Calculated properties

one NH3 molecule on free-standing monolayer h-BN with a triangular nine-atom hole (six B and three N) whose 9 rim atoms each carry one H
functional: rev-vdW-DF2 on r2SCAN+rVV10 geometries
remark: r2SCAN+rVV10 missed its lab check on the few such cases measured; partly strain, at r2SCAN+rVV10's lattice constant
permeation barrier from the physisorbed state: 0.22 eV

individual H2O molecule on an unsupported graphene monolayer containing a single-ring six-vacancy cluster with 6 O_C substitutions on its rim
functional: HSE06-D3(BJ) on r2SCAN+rVV10 geometries
remark: r2SCAN+rVV10 missed its lab check on the few such cases measured; partly strain, at r2SCAN+rVV10's lattice constant
permeation barrier from the physisorbed state: 0.267 eV

one He atom on unsupported defective graphene (single C vacancy)
functional: RPBE-D3(0) on r2SCAN+rVV10 geometries
remark: r2SCAN+rVV10 missed its lab check on the few such cases measured; assumes that the spin changes freely; partly strain, at r2SCAN+rVV10's lattice constant
permeation barrier from the physisorbed state: 3.59 eV